Simulation summary

r2SCAN+U predicts that SrCo(CO3)2 [P-1] has a shortest C–O bond length of 1.29 angstrom, a shortest Co–O bond length of 2.10 angstrom and a shortest Sr–O bond length of 2.54 angstrom.
r2SCAN + spin-orbit coupling gives Ag6TaVSe8 [P-4m2] a spin-orbit splitting energy Δ0 of the valence band of 0.063 eV, a valence-band spin splitting of 0.00 meV, a valence-band spin-splitting coefficient α of 0.05 eV Å and a SOC-induced conduction-band spin splitting of 0.00 meV.
r2SCAN+rVV10 gives CsCr3Te5 [C2/m] a formation energy per atom of -0.65 eV per atom.
r2SCAN+rVV10 gives C2H6ClCuN7 [P21/c] a C11 of 30.2 GPa, a C12 of 9.1 GPa, a C13 of 12.1 GPa, a C22 of 24.9 GPa, a C23 of 12.9 GPa and a C33 of 29.8 GPa.